DFT results

Crystal	Space group	System	Method	Remark	Surface energy [J/m²]
ordered Ga₀.₅Al₀.₅SiAs	#186	(0001) surface plane	r²SCAN+rVV10	may be polar	1.19
MgLi₄Te₃	#166	(101̄4) surface plane	r²SCAN+rVV10	-	0.34
CuGaGeSiAs2P2	P1	(10-1) surface	r2SCAN	may be polar	1.01
ordered TlGa₀.₅Al₀.₅Te₂	#121	(310) surface plane	r2SCAN	-	0.24
CdAlGe3Si3AsS	R3m	(11-26) surface	r2SCAN	may be polar	1.09
AuBS2	I-42d	(114) surface	r2SCAN	perhaps lowered by a distortion	0.17
Ga₁₂Zn₅O₂N₁₄	#6	(010) surface plane	r2SCAN	-	1.65
Be₃Co₄Si	#229	(211) surface plane, spin-unpolarized	r2SCAN	-	3.34
GaZn₃O₃N	#156	(112̄1) surface plane	r2SCAN	may be polar	1.65
Sc3HfTc2Al2	Pn-3m	(111) surface	r2SCAN	-	1.96
AlCuAs₄	#76	(113) surface plane	r2SCAN	may be polar	0.73
GaZn₂CuS₄	#17	(010) surface plane	r2SCAN	-	0.65
ZnTiN2	I-42d	(101) surface	r2SCAN	may be polar	2.14
AgCuAl2S4	I-42m	(102) surface	r2SCAN	-	0.54
DyCsSb₂Te₅	#62	(101) surface plane	r2SCAN	-	0.28
B₃P₃H₁₂F₄	#1	(21̄1) surface plane	r²SCAN+rVV10	-	0.19
sillenite-type Bi₁₂GeO₂₀	-	(110) surface plane	r2SCAN	-	0.56
ordered Sn₀.₂Ge₀.₈Se	#160	(112̄0) surface plane	r²SCAN+rVV10	-	0.40
Cu₃Ge₁₅O₂₆	#6	(001) surface plane	PBEsol	-	0.42
Na₄Cs₄Sb	#87	(110) surface plane	r2SCAN	-	0.08
WBSe₃	#156	(112̄0) surface plane	r²SCAN+rVV10	-	1.65
Zr₁₂CrAlN₁₆	#123	(110) surface plane	r2SCAN	-	1.49
SnCuLaTe	#129	(001) surface plane	PBEsol	-	0.67
Tl2SnI6	Fm-3m	(211) surface	r2SCAN	perhaps lowered by a distortion	0.07
Al₂Cu₈Si	#12	(511̄) surface plane	r2SCAN	-	1.36
C₁₀H₁₇	#2	(111̄) surface plane	r²SCAN+rVV10	-	0.10
Be3AlPSe3	Pmn21	(100) surface	r2SCAN	-	0.68
ordered RuTe₁.₅Se₀.₅	#4	(001) surface plane	r2SCAN	-	0.84
Zn4TeSe3	P-43m	(331) surface	r²SCAN+rVV10	-	0.64
MnCr₃B₈	#6	(111) surface plane	r2SCAN	-	2.33
HfSnO4	Pmn21	(021) surface	r2SCAN	-	1.37
ordered Cs₀.₅Rb₀.₅IrTaO₆	#44	(112) surface plane	r2SCAN	-	0.90